{"formula": "h-BN", "sg": "P63/mmc", "case": "C on N's site next to interstitial H, at the measured lattice, charge 0, atom: B with 2 N at 1.44 Å and 1 C at 1.52 Å, 1.5 Å from the defect", "xc": "DFT-r2SCAN", "Bader charge of B (ground state) [e]": 2.13, "change in the Bader charge of B (from the perfect crystal) [e]": -0.09}